First-principles data

Si (C2/m) by r2SCAN => calculated band gap 0.41 eV; vs observed: Si (phase not stated): band gap = 1.1 eV (indirect, bulk)
ZrTiPd₂Si₄ (Pm), (001) in-plane biaxial strain of +1.5%, no out-of-plane cell relaxation by LDA => density of states within about 0.2 eV of the Fermi level 0.431 states/eV per atom
HgN₂ (C2/m) by r2SCAN+rVV10 => calculated band gap 1.38 eV
La₂Pd₄Al₃Si (P4̄m2), (100) in-plane biaxial strain of +2.4%, no out-of-plane cell relaxation by r2SCAN+SOC (remark: doubtful) => density of states within about 0.2 eV of the Fermi level 0.583 states/eV per atom